Within r²SCAN+rVV10 with PBEsol's Born charges and ε∞, rutile TiO2 with 1 Ge for Ti in 8 formula units ((001) film at 0% biaxial strain, space group C2/m, the ideal rutile cell's axes a ≤ b, single domain at 0 K and fixed strain) (remark: this method missed its lab check; undoped rutile TiO2 comes out much too soft) is found to have an average static permittivity ⟨εs⟩ of 136, a zero-frequency dielectric constant for E ⊥ film plane of 154, a static dielectric constant along a of 127, a static permittivity in the b direction of 127 and a static permittivity εc of 154.
Y-doped monoclinic HfO2 (P21/c) with Y on 6.25% of cation sites and charge-compensating vacancies on 1.56% of O sites (Hf30Y2O63 SQS supercell, one configuration, matched to the polar phase's (111) plane at +1% biaxial strain, own lowest-energy orientation) was studied in PBEsol (remark: not checked against measurements), where its mean static dielectric constant at fixed strain equals 19.0, its static permittivity normal to the film at fixed strain, with its long axis at about 55° to the film's normal, its twofold axis at about 55° to the film's normal and the normal within its obtuse angle equals 20.0, its mean optical dielectric constant equals 5.07, its smallest eigenvalue of the static εr tensor at zero strain change equals 16.4, its intermediate principal low-frequency dielectric constant at constant strain, ionic plus electronic equals 19.8 and its largest eigenvalue of the static dielectric tensor at fixed strain equals 20.8.
Within LDA, (La + Ta)-doped rutile TiO2 (8-f.u. cell, Ti sites substituted with 1 La and 1 Ta) (minimum-energy configuration among those tried, relaxed to σ = 0, SG P1, ideal rutile axes a ≤ b, one domain, 0 K, constant strain) (remark: the same calculation in r2SCAN+rVV10 missed its lab check; the rutile cell is partly reconstructed; the cell is polar, so this may be a frozen ferroelectric's response; undoped rutile TiO2 comes out much too soft) is found to have an average static permittivity ⟨εs⟩ of 37.1, a static dielectric constant along a of 32.6, a static permittivity in the b direction of 29.3 and a static permittivity εc of 49.3.
tetragonal (P42/nmc) Hf0.5Zr0.5O2 (clamped to the polar phase's (001) plane at +1% biaxial strain, in its own lowest orientation, one quasi-random Hf16Zr16O64 cell) was studied in r²SCAN (remark: the same calculation in r2SCAN+rVV10 missed its lab check; functionals disagree widely), where its mean static dielectric constant at fixed strain equals 129.8, its static permittivity normal to the film at fixed strain, with its fourfold axis in the film's plane equals 176.4, its smallest eigenvalue of the static εr tensor at zero strain change equals 17.2, its intermediate principal low-frequency dielectric constant at constant strain, ionic plus electronic equals 172.7 and its largest eigenvalue of the static dielectric tensor at fixed strain equals 199.5.
Within r²SCAN+rVV10, dual cation-doped m-HfO2 (P21/c) with La on 6.25% and Sc on 6.25% of cation sites and charge-compensating vacancies on 3.12% of O sites (cell and ions relaxed to zero stress, single Hf28La2Sc2O62 SQS cell) is found to have a mean static dielectric constant at fixed strain of 18.5, a smallest eigenvalue of the static εr tensor at zero strain change of 16.0, an intermediate principal low-frequency dielectric constant at constant strain, ionic plus electronic of 18.6 and a largest eigenvalue of the static dielectric tensor at fixed strain of 20.9.
Within r²SCAN+rVV10 with PBEsol's Born charges and ε∞, a (101) superlattice of rutile TiO2 and GeO2 (1 and 1 cation planes in turn, stress-free, space group P21/c, the ideal rutile cell's axes, single domain at 0 K and fixed strain) (remark: this method missed its lab check; undoped rutile TiO2 comes out much too soft) is found to have an average static permittivity ⟨εs⟩ of 108, an out-of-plane εs of 40.4, a static dielectric constant along a of 141, a static permittivity in the b direction of 139 and a static permittivity εc of 45.0.
Ta-doped anatase TiO2 (4 Ta on Ti sites and 1 Ti vacancy per 12 formula units) (lowest in energy of the arrangements tried, relaxed to σij = 0, P1 space group, ideal anatase frame with a ≤ b, one domain, fixed-strain response at 0 K) was studied in r²SCAN+rVV10 with PBEsol's Born charges and ε∞ (remark: this method missed its lab check), where its average static permittivity ⟨εs⟩ equals 42.5, its static dielectric constant along a equals 53.0, its static permittivity in the b direction equals 53.2 and its static permittivity εc equals 21.4.
the polar Pca2₁ phase of Hf0.5Zr0.5O2 with 6.25 cat.% Ta and N on 3.12% of anion sites (cell and ions relaxed to zero stress, single Hf15Zr15Ta2O62N2 SQS cell) was studied in HSE06, where its mean static dielectric constant at fixed strain equals 23.4, its long-axis (a) static dielectric constant, strain-clamped equals 20.1, its static dielectric constant along b at fixed strain equals 25.3 and its εcc(0) at fixed strain, c being the polar axis equals 24.8.
Within r²SCAN, polar orthorhombic (Pca21) HfO2 with Sc on 6.25% of the cation sites and Nb on 6.25% of the cation sites (stress-free, one quasi-random Hf28Sc2Nb2O64 cell) is found to have a mean static dielectric constant at fixed strain of 22.7, a long-axis (a) static dielectric constant, strain-clamped of 20.1, a static dielectric constant along b at fixed strain of 24.9 and an εcc(0) at fixed strain, c being the polar axis of 23.3.
Within LDA, RP-structured Sr4Ti3O10 ((001) film at -0.5% biaxial strain, space group Cmce, the ideal Ruddlesden-Popper cell's axes a ≤ b, single domain at 0 K and fixed strain) (remark: the same calculation in r2SCAN+rVV10 missed its lab check) is found to have an average static permittivity ⟨εs⟩ of 103, a zero-frequency dielectric constant for E ⊥ film plane of 37.5, a static dielectric constant along a of 136, a static permittivity in the b direction of 136 and a static permittivity εc of 37.5.
Within r²SCAN, (In, Ta) co-doped monoclinic ZrO2 (P21/c) with 3.12% In and 3.12% Ta on the cation sites (cell and ions relaxed to zero stress, single Zr30InTaO64 SQS cell) is found to have a mean static dielectric constant at fixed strain of 20.2, a smallest eigenvalue of the static εr tensor at zero strain change of 16.6, an intermediate principal low-frequency dielectric constant at constant strain, ionic plus electronic of 21.2 and a largest eigenvalue of the static dielectric tensor at fixed strain of 22.9.
Sm-doped tetragonal (P42/nmc) HfO2 with Sm on 12.5% of cation sites and compensating vacancies on 3.12% of O sites (cell and ions relaxed to zero stress, single Hf28Sm4O62 SQS cell) was studied in LDA (remark: the same calculation in r2SCAN+rVV10 missed its lab check; the tetragonal cell is distorted, and is tetragonal only on average; nearer to cubic than to tetragonal), where its mean static dielectric constant at fixed strain equals 29.6, its smallest eigenvalue of the static εr tensor at zero strain change equals 24.8, its intermediate principal low-frequency dielectric constant at constant strain, ionic plus electronic equals 29.4 and its largest eigenvalue of the static dielectric tensor at fixed strain equals 34.7.
monoclinic (P21/c) Hf0.5Zr0.5O2 with C on 3.12% of the cation sites (stress-free, one quasi-random Zr16Hf15CO64 cell) was studied in HSE06, where its mean static dielectric constant at fixed strain equals 17.5, its smallest eigenvalue of the static εr tensor at zero strain change equals 15.2, its intermediate principal low-frequency dielectric constant at constant strain, ionic plus electronic equals 18.2 and its largest eigenvalue of the static dielectric tensor at fixed strain equals 19.2.
Within r²SCAN+rVV10 with PBEsol's Born charges and ε∞, TiO2 (structure type: anatase) ((001) film clamped to the lattice of CaRuO3, space group I41/amd, the ideal anatase cell's axes a ≤ b, single domain at 0 K and fixed strain) (remark: this method missed its lab check) is found to have an average static permittivity ⟨εs⟩ of 60.8, a zero-frequency dielectric constant for E ⊥ film plane of 27.3, a static dielectric constant along a of 77.6, a static permittivity in the b direction of 77.6 and a static permittivity εc of 27.3.
Within LDA, the polar Pca2₁ phase of ZrO2 with 6.25 cat.% Ta and N on 3.12% of anion sites (cell and ions relaxed to zero stress, single Zr30Ta2O62N2 SQS cell) is found to have a mean static dielectric constant at fixed strain of 25.2, a long-axis (a) static dielectric constant, strain-clamped of 21.7, a static dielectric constant along b at fixed strain of 27.4 and an εcc(0) at fixed strain, c being the polar axis of 26.7.
Within PBEsol, Y-doped tetragonal (P42/nmc) Hf0.5Zr0.5O2 with Y on 12.5% of cation sites and compensating vacancies on 3.12% of O sites (Hf14Zr14Y4O62 SQS supercell, one configuration, matched to the polar phase's (111) plane at 0% biaxial strain, own lowest-energy orientation) (remark: the same calculation in r2SCAN+rVV10 missed its lab check; the tetragonal cell is distorted, and is tetragonal only on average) is found to have a mean static dielectric constant at fixed strain of 28.3, a static ε^S33 in the film frame, fourfold axis at ~55° to the film normal of 27.6, a smallest eigenvalue of the static εr tensor at zero strain change of 27.1, an intermediate principal low-frequency dielectric constant at constant strain, ionic plus electronic of 28.2 and a largest eigenvalue of the static dielectric tensor at fixed strain of 29.7.
Within PBEsol, polar orthorhombic (Pca21) HfO2 with Ba on 3.12% of the cation sites and compensating vacancies on 1.56% of the O sites ((111)-oriented film at +1% biaxial strain, single Hf31BaO63 special quasirandom structure) (remark: not checked against measurements) is found to have a mean static dielectric constant at fixed strain of 23.6, a clamped out-of-plane dielectric constant of the film (static) of 22.8, a mean optical dielectric constant of 5.11, a long-axis (a) static dielectric constant, strain-clamped of 21.2, a static dielectric constant along b at fixed strain of 25.3 and an εcc(0) at fixed strain, c being the polar axis of 24.3.
anatase TiO2:Y,Cl (2 Y replacing Ti, 2 Cl replacing O, 8-formula-unit cell) (stress-free P-1 cell, most stable atomic arrangement found, axes from the ideal anatase lattice (a ≤ b), evaluated for a single domain at 0 K with strain clamped) was studied in r²SCAN+rVV10 with PBEsol's Born charges and ε∞ (remark: this method missed its lab check; functionals give different forms of the anatase cell), where its average static permittivity ⟨εs⟩ equals 31.8, its static dielectric constant along a equals 27.9, its static permittivity in the b direction equals 47.6 and its static permittivity εc equals 19.9.
Gd-doped tetragonal (P42/nmc) ZrO2 with Gd on 6.25% of cation sites and compensating vacancies on 1.56% of O sites (Zr30Gd2O63 SQS supercell, one configuration, matched to the polar phase's (001) plane at +3% biaxial strain, own lowest-energy orientation) was studied in r²SCAN+rVV10 (remark: this method missed its lab check; the tetragonal cell is distorted, and is tetragonal only on average), where its mean static dielectric constant at fixed strain equals 30.5, its static permittivity normal to the film at fixed strain, with its fourfold axis in the film's plane equals 30.3, its smallest eigenvalue of the static εr tensor at zero strain change equals 18.6, its intermediate principal low-frequency dielectric constant at constant strain, ionic plus electronic equals 29.8 and its largest eigenvalue of the static dielectric tensor at fixed strain equals 42.9.
Within PBEsol, monoclinic (P21/c) HfO2 (clamped to the polar phase's (111) plane at +1% biaxial strain, in its own lowest orientation) (remark: not checked against measurements) is found to have a mean static dielectric constant at fixed strain of 19.2, a static permittivity normal to the film at fixed strain, with its long axis at about 55° to the film's normal, its twofold axis at about 55° to the film's normal and the normal within its obtuse angle of 20.5, a mean optical dielectric constant of 5.14, a smallest eigenvalue of the static εr tensor at zero strain change of 16.2, an intermediate principal low-frequency dielectric constant at constant strain, ionic plus electronic of 20.1 and a largest eigenvalue of the static dielectric tensor at fixed strain of 21.2.
polar orthorhombic (Pca21) HfO2 with Nd on 6.25% of the cation sites and compensating vacancies on 1.56% of the O sites (cell and ions relaxed to zero stress, single Hf30Nd2O63 SQS cell) was studied in HSE06, where its mean static dielectric constant at fixed strain equals 21.6, its long-axis (a) static dielectric constant, strain-clamped equals 19.0, its static dielectric constant along b at fixed strain equals 22.7 and its εcc(0) at fixed strain, c being the polar axis equals 22.9.
Within HSE06, cation-codoped polar orthorhombic ZrO2 containing Y (3.12% of cation sites) and Nb (3.12% of cation sites) (cell and ions relaxed to zero stress, single Zr30YNbO64 SQS cell) is found to have a mean static dielectric constant at fixed strain of 25.4, a long-axis (a) static dielectric constant, strain-clamped of 21.3, a static dielectric constant along b at fixed strain of 27.4 and an εcc(0) at fixed strain, c being the polar axis of 27.3.
Within HSE06, Ba-doped tetragonal (P42/nmc) ZrO2 with Ba on 6.25% of cation sites and compensating vacancies on 3.12% of O sites (cell and ions relaxed to zero stress, single Zr30Ba2O62 SQS cell) (remark: the same calculation in r2SCAN+rVV10 missed its lab check; the tetragonal cell is distorted, and is tetragonal only on average) is found to have a mean static dielectric constant at fixed strain of 36.8, a smallest eigenvalue of the static εr tensor at zero strain change of 25.9, an intermediate principal low-frequency dielectric constant at constant strain, ionic plus electronic of 38.2 and a largest eigenvalue of the static dielectric tensor at fixed strain of 46.4.
Within LDA, polar orthorhombic (Pca21) HfO2 with Mg on 6.25% of the cation sites and compensating vacancies on 3.12% of the O sites ((001) film at +2% biaxial strain, one quasi-random Hf30Mg2O62 cell) (remark: not checked against measurements) is found to have a mean static dielectric constant at fixed strain of 22.5, a clamped out-of-plane dielectric constant of the film (static) of 23.0, a mean optical dielectric constant of 4.99, a long-axis (a) static dielectric constant, strain-clamped of 19.9, a static dielectric constant along b at fixed strain of 24.7 and an εcc(0) at fixed strain, c being the polar axis of 23.0.
Within HSE06, ZrO2 in the tetragonal P42/nmc structure with Sc replacing 12.5% of the cations and F replacing 6.25% of the anions (cell and ions relaxed to zero stress, single Zr28Sc4O60F4 SQS cell) (remark: the same calculation in r2SCAN+rVV10 missed its lab check; the tetragonal cell is distorted, and is tetragonal only on average) is found to have a mean static dielectric constant at fixed strain of 32.7, a smallest eigenvalue of the static εr tensor at zero strain change of 19.8, an intermediate principal low-frequency dielectric constant at constant strain, ionic plus electronic of 33.5 and a largest eigenvalue of the static dielectric tensor at fixed strain of 44.8.
Ca-doped monoclinic HfO2 (P21/c) with Ca on 3.12% of cation sites and charge-compensating vacancies on 1.56% of O sites (Hf31CaO63 SQS supercell, one configuration, matched to the polar phase's (111) plane at -2% biaxial strain, own lowest-energy orientation) was studied in LDA (remark: not checked against measurements; the monoclinic phase is strongly distorted), where its mean static dielectric constant at fixed strain equals 20.5, its static permittivity normal to the film at fixed strain, with its long axis at about 55° to the film's normal, its twofold axis at about 55° to the film's normal and the normal within its acute angle equals 19.9, its mean optical dielectric constant equals 4.92, its smallest eigenvalue of the static εr tensor at zero strain change equals 15.6, its intermediate principal low-frequency dielectric constant at constant strain, ionic plus electronic equals 19.8 and its largest eigenvalue of the static dielectric tensor at fixed strain equals 26.1.
anatase TiO2 with 1 N for O and 1 F for O in 16 formula units (lowest arrangement found, stress-free, space group Pmm2, the ideal anatase cell's axes a ≤ b, single domain at 0 K and fixed strain) was studied in r²SCAN+rVV10 with PBEsol's Born charges and ε∞ (remark: this method missed its lab check), where its average static permittivity ⟨εs⟩ equals 46.3, its static dielectric constant along a equals 54.4, its static permittivity in the b direction equals 57.6 and its static permittivity εc equals 27.1.
cation-codoped polar orthorhombic ZrO2 containing Al (12.5% of cation sites) and Ta (12.5% of cation sites) (cell and ions relaxed to zero stress, single Zr24Al4Ta4O64 SQS cell) was studied in PBEsol, where its mean static dielectric constant at fixed strain equals 27.3, its long-axis (a) static dielectric constant, strain-clamped equals 20.8, its static dielectric constant along b at fixed strain equals 30.0 and its εcc(0) at fixed strain, c being the polar axis equals 31.0.
Within PBEsol, m-phase HfO2 (P21/c) with a tin content of 6.25% of all cations (Hf30Sn2O64 SQS supercell, one configuration, matched to the polar phase's (001) plane at +2% biaxial strain, own lowest-energy orientation) (remark: not checked against measurements) is found to have a mean static dielectric constant at fixed strain of 18.2, a static permittivity normal to the film at fixed strain, with its long axis in the film's plane and its twofold axis in the film's plane of 20.9, a mean optical dielectric constant of 4.94, a smallest eigenvalue of the static εr tensor at zero strain change of 15.2, an intermediate principal low-frequency dielectric constant at constant strain, ionic plus electronic of 18.4 and a largest eigenvalue of the static dielectric tensor at fixed strain of 21.0.
dual cation-doped m-HfO2 (P21/c) with Al on 12.5% and Ti on 6.25% of cation sites and charge-compensating vacancies on 3.12% of O sites (cell and ions relaxed to zero stress, single Hf26Al4Ti2O62 SQS cell) was studied in r²SCAN+rVV10, where its mean static dielectric constant at fixed strain equals 17.5, its smallest eigenvalue of the static εr tensor at zero strain change equals 15.1, its intermediate principal low-frequency dielectric constant at constant strain, ionic plus electronic equals 17.9 and its largest eigenvalue of the static dielectric tensor at fixed strain equals 19.7.
Within r²SCAN, polar orthorhombic (Pca21) ZrO2 with Ce on 6.25% of the cation sites ((001) film at +1% biaxial strain, one quasi-random Zr30Ce2O64 cell) (remark: not checked against measurements) is found to have a mean static dielectric constant at fixed strain of 28.5, a clamped out-of-plane dielectric constant of the film (static) of 30.7, a mean optical dielectric constant of 5.16, a long-axis (a) static dielectric constant, strain-clamped of 23.4, a static dielectric constant along b at fixed strain of 31.5 and an εcc(0) at fixed strain, c being the polar axis of 30.7.
Within LDA, MgO in the rock-salt structure with Be occupying 1 of the 16 Mg sites in the cell ((111) film biaxially strained by 0%, R3m structure, pseudo-cubic cell with a ≤ b ≤ c, single domain, clamped at constant strain, 0 K) (remark: the same calculation in r2SCAN+rVV10 missed its lab check; r2SCAN+rVV10 misses the rise in permittivity seen in real (Be,Mg)O films) is found to have an average static permittivity ⟨εs⟩ of 9.96, a zero-frequency dielectric constant for E ⊥ film plane of 9.78, a static dielectric constant along a of 9.96, a static permittivity in the b direction of 9.96 and a static permittivity εc of 9.96.